DFT results

orthorhombic Ca2Zr2SO5 (Pmn21) by PBEsol (remark: doubtful: it includes the strain energy of another functional's geometry) => mixing energy relative to CaZrO3 and CaZrS3 in the Pnma structure 46.82 meV/atom
triclinic Ca4Zr4S7O5 (P1) by PBE (remark: doubtful: the cell and its end members may not have kept one structure) => mixing energy relative to CaZrO3 and CaZrS3 in the Pnma structure 99.06 meV/atom